Calculated properties

H2 Mg2 O3, sheet, biaxially strained in plane by +1.5%
functional: GLLB-SC
theoretical band gap: 7.62 eV

tetragonal In3 P2 Sb1 (I-4m2, #119), using the In3As2Sb cell parameters
functional: DFT-LDA
theoretical band gap: 0.00 eV